Calculated properties

r²SCAN run on YBi2O4At in P4/mmm, no. 123 finished: electron occupation of the 4d subshell per yttrium atom = 1.1, occupied Y 4d band center relative to the valence band maximum = -3.93 eV, electron occupation of the 6s subshell per bismuth atom = 1.7, occupied Bi 6s band center relative to the valence band maximum = -9.37 eV, electron occupation of the 6p subshell per bismuth atom = 1.5, occupied Bi 6p band center relative to the valence band maximum = -4.33 eV
r²SCAN+U run on V2O3F in Amm2, no. 38 finished: V–O nearest-neighbor distance = 1.76 angstrom, V–F nearest-neighbor distance = 2.03 angstrom
r²SCAN run on CoRh3Sb4 in Pm finished: Co–Sb nearest-neighbor distance = 2.61 angstrom, Rh–Sb nearest-neighbor distance = 2.64 angstrom
HSE06 run on CrSeBr in Pmmn finished: computed bandgap energy = 1.1 eV
r²SCAN run on IrAu2Zn6 in C2/m finished: minimum Zn–Zn interatomic distance = 2.57 angstrom, Ir–Zn nearest-neighbor distance = 2.61 angstrom, Au–Zn nearest-neighbor distance = 2.66 angstrom
r²SCAN+U run on NaMgUBr6 in P-31c finished: volume per atom = 32 Å³/atom
r²SCAN+rVV10 run on Rb4Pa3US12 in Im-3m, no. 229 finished: E_f = -1.8 eV/atom
r²SCAN shifted to the HSE06 gap run on LiTlCaF6 in P42nm finished: lowest photon energy with direct absorption coefficient α_dir ≥ 1 μm⁻¹ = 6.02 eV, computed absorption onset relative to the band gap = 0.41 eV, lowest photon energy with direct absorption coefficient α_dir ≥ 10 μm⁻¹ = 6.35 eV, α at 589 nm (direct transitions only) = 0.00 per μm, ideal solar conversion efficiency of a 0.5 micron thick PV cell without phonon-assisted absorption = 0.0 %
r²SCAN run on Pd6InGe in P4/mmm finished: absorptive part ε2 of the interband dielectric function averaged from 800 to 2500 nm = 35
r²SCAN run on LiNb2B6 in P6/mmm, no. 191 finished: E_f = -0.6 eV/atom
HSE06 run on C6H2N3O7Tl in P21/c, no. 14 finished: computed minimum direct band gap = 2.84 eV, computed E_gap with SO coupling = 2.77 eV, computed lowest direct energy gap with spin–orbit effects = 2.83 eV
r²SCAN run on CaAg3Ga2 in Cmmm finished: R(450 nm) = 60 %, R(550 nm) = 59 %, R(633 nm) = 64 %, R(650 nm) = 64 %
r²SCAN+rVV10 run on Y5SiTe5 in C2/m, no. 12 finished: volume-normalized absorption cross section of a small nanosphere in water (400–700 nm) = 9.4 μm²/μm³, volume-normalized absorption cross section of a small nanosphere in water (700–1350 nm) = 4.1 μm²/μm³
r²SCAN run on Zr4IrAl in I422 finished: width of the hyperbolic frequency range = 0.00 eV, absorptive part ε2 of the interband dielectric function averaged from 800 to 2500 nm = 65
r²SCAN run on CaZnPb in P63/mmc, no. 194 finished: Zn–Pb nearest-neighbor distance = 2.67 angstrom, Ca–Zn nearest-neighbor distance = 3.41 angstrom
r²SCAN+U run on SrNiO3 in Pm-3m (remark: metallic, and in good metals electrons carry most of the heat) finished: bulk modulus divided by modulus of rigidity = 2.01, longitudinal acoustic velocity = 6.34 km/s, transverse sound velocity = 3.46 km/s, average acoustic velocity = 3.86 km/s, Debye temperature (ΘD) = 513 K, κL,min = 1.5 W/m·K
r²SCAN run on SrPt2Ge2 in I4/mmm finished: E_f = -0.8 eV/atom
r²SCAN+rVV10 shifted to the HSE06 gap run on C15H18N2O3 in P-1, no. 2 finished: refractive index extrapolated to infinite wavelength = 1.78, ion-clamped dielectric constant = 3.15, n(589 nm) = 1.84, static electronic birefringence = 0.337, birefringence at 589 nm = 0.402, Abbe number = 14
r²SCAN run on CaIrCuSi2 in I-4m2, no. 119 finished: Drude plasma frequency = 5.05 eV, Fermi velocity vF (rms) = 6.48 ×10⁵ m/s, product of resistivity and mean free path = 13.1 ×10⁻¹⁶ Ω m², minimum plasma frequency = 4.79 eV, ħω_p (max) = 5.18 eV, best-axis ρλ = 12.5 ×10⁻¹⁶ Ω m²
r²SCAN run on V2GaC MAX phase finished: ε2^inter(3 eV) = 18, ε2^inter(5 eV) = 14
r²SCAN run on BaMg2Sn2O7 in I4/mmm, no. 139 finished: E_hull = 44 meV per atom, cohesive energy of the solid = 5.10 eV/atom, density = 6.01 g cm⁻³, energy of formation including the spin-orbit interaction = -2.443 eV/atom
r²SCAN run on MnAu5Al2 in Pbam, no. 55 finished: magnetic moment = 0.0 μB/atom
r²SCAN run on Sc3HfAl4 in Pmma finished: Sc–Al nearest-neighbor distance = 2.92 angstrom, Hf–Al nearest-neighbor distance = 2.96 angstrom
r²SCAN run on trinickel tetrasulfide (Ni3S4) in Fd-3m, no. 227 finished: ⟨q_Bader⟩(Ni) = 0.68 e, ⟨q_Bader⟩(S) = -0.51 e